diamond cubic Si (Fd-3m), Au_Si–S_Si complex, charge +1, spin 1, about C3v symmetry, nucleus: Si with 3 Si at 2.33 to 2.34 Å and 1 Au at 2.40 Å, 2.4 Å from the atom with the most spin, mean of 3 alike
functional: hybrid DFT (HSE06)
remark: the ground state is unsure
atomic spin population (Voronoi partitioning): 0.262 electrons
spin-up minus spin-down s occupation in the atom's PAW sphere: 0.013 electrons
integrated p spin density inside the atomic PAW sphere: 0.095 electrons
d-projected spin magnetization within the atom's PAW sphere: 0.004 electrons

an N vacancy near the interface of SiO2 on the polar faces of Al0.25Ga0.75N, 5.9 Å into the Al0.25Ga0.75N from interface 2, the N face, (000-1), of Al0.25Ga0.75N against SiO2, at a site bonded to 2 Al + 2 Ga
functional: hybrid DFT (HSE06)
remark: one site in one model; not converged with the cell's size; an unsure charge correction; this method missed its lab check; includes rebonding
configuration-coordinate difference ΔQ between the +3 and +1 charge states: 15.3 amu^½ Å

rhombohedral BaTiO3, point defect Na_i
functional: DFT (r2SCAN)
remark: this charge state isn't settled
shortest Na–O separation, defect charge 0: 2.07 Å

an extra Al atom in amorphous Y2Si2O7, charge +3, mean over cells
functional: DFT (r2SCAN)
remark: not checked against measurements; a learned potential made the glass; a lower path may be missing
overall barrier to travel 10 Å from the most stable position: 3.41 eV